According to MACE-MPA-0 (machine-learned potential), monoclinic In4Al2NP5 (space group Pm, monoclinic) has an elastic Debye temperature θD of 336.0 K.
At the GGA-PBEsol level, tetragonal Zr-Pd-Au compound ZrPd2Au (space group I4/mmm, tetragonal) shows an elastic Debye temperature θD of 322.5 K.
According to LDA, Al4PAsSb2 (space group P-4m2) has an elastic Debye temperature θD of 357.3 K.
At the GGA-PBEsol level, tetragonal Mg-Nb-In compound Mg2NbIn (space group P4/mmm, tetragonal) shows an elastic Debye temperature θD of 396.5 K.
At the GGA-PBEsol level, tetragonal Cs2TiI2Br4 (space group I4/mmm, tetragonal) shows an elastic Debye temperature θD of 115.4 K.
According to GGA-PBEsol, orthorhombic NbTi3N4 (niobium titanium nitride) (space group Pmmm, orthorhombic) has an elastic Debye temperature θD of 871.1 K.
At the GGA-PBEsol level, orthorhombic Hf-Ir-Cu compound HfIrCu (space group Cmcm, orthorhombic) shows an elastic Debye temperature θD of 289.3 K.
According to GGA-PBEsol, monoclinic ZrTaMoSi6 (zirconium tantalum molybdenum silicide) (space group P2, monoclinic) has an elastic Debye temperature θD of 611.8 K.
According to GGA-PBEsol, rhombohedral KScTe2 (potassium scandium telluride) (space group R-3m, rhombohedral) has an elastic Debye temperature θD of 220.4 K.
At the HISS+SOC level, hexagonal SrLiAs (strontium lithium arsenide) (space group P-6m2, hexagonal) shows an elastic Debye temperature θD of 317.4 K.
According to GGA-PBEsol, tetragonal ordered Hg0.5Mg0.5C2N2S2 (space group I-4, tetragonal) has an elastic Debye temperature θD of 130.0 K.
At the GGA-PBEsol level, SrPb2Se3 (space group P-3m1) shows an elastic Debye temperature θD of 215.8 K.
According to HSE, CaLaGa4 (space group Imm2) has an elastic Debye temperature θD of 298.4 K.
At the GGA-PBEsol level, LaZnAuAg (space group R3m) shows an elastic Debye temperature θD of 169.0 K.
At the PET-OMat-S (machine-learned potential) level, orthorhombic K2NaBr3 (potassium sodium bromide) (space group Immm, orthorhombic) shows an elastic Debye temperature θD of 174.1 K.
At the GGA-PBEsol level, tetragonal Hf-Rh-Pt compound HfRh2Pt (space group P4/mmm, tetragonal) shows an elastic Debye temperature θD of 398.5 K.
At the GGA-PBEsol level, YGeBi (space group Cmcm) shows an elastic Debye temperature θD of 252.8 K.
According to MACE-MPA-0 (machine-learned potential), Sr2As2O2Te2Se (space group C2/m) has an elastic Debye temperature θD of 194.2 K.
According to GGA-PBEsol, MgCd2InPd6Si2 (space group R3m) has an elastic Debye temperature θD of 300.4 K.
At the PET-OMAD-S (machine-learned potential) level, orthorhombic GaAlAsN (space group Pmc21, orthorhombic) shows an elastic Debye temperature θD of 457.0 K.
At the GGA-PBEsol level, rhombohedral NaCd2InBr6 (sodium cadmium indium bromide) (space group R3, rhombohedral) shows an elastic Debye temperature θD of 129.9 K.
According to GGA-PBEsol, tetragonal La-Y-Ag-Zn compound LaYAgZn (space group P4mm, tetragonal) has an elastic Debye temperature θD of 215.4 K.
At the GGA-PBEsol level, Cs2ScInI4Br2 (space group P-1) shows an elastic Debye temperature θD of 103.0 K.
According to GGA-PBEsol, Pb3ZnSe2Te2 (space group Amm2) has an elastic Debye temperature θD of 164.8 K.
According to HSE, tetragonal Mo-Ir-Al compound MoIr2Al (space group P4/mmm, tetragonal) has an elastic Debye temperature θD of 482.3 K.
At the GGA-PBEsol level, monoclinic Be2Si2Bi3Sb (space group C2, monoclinic) shows an elastic Debye temperature θD of 254.0 K.
According to PET-MAD-S 1.6 (machine-learned potential), triclinic ordered Zn0.5Hg0.5InF5 (space group P-1, triclinic) has an elastic Debye temperature θD of 242.6 K.
At the GGA-PBEsol level, SrCaBiI (space group R3m) shows an elastic Debye temperature θD of 159.6 K.
At the GGA-PBEsol level, tetragonal YSi2TaO8 (space group I-4m2, tetragonal) shows an elastic Debye temperature θD of 620.6 K.
At the PET-OMat-S (machine-learned potential) level, monoclinic PbSnSTe (space group P2/m, monoclinic) shows an elastic Debye temperature θD of 189.7 K.
At the GGA-PBEsol level, monoclinic KTlIn2Cl4 (potassium thallium indium chloride) (space group P2/m, monoclinic) shows an elastic Debye temperature θD of 140.3 K.
At the GGA-PBEsol level, monoclinic Rb2YSbTe4 (space group P2/m, monoclinic) shows an elastic Debye temperature θD of 180.8 K.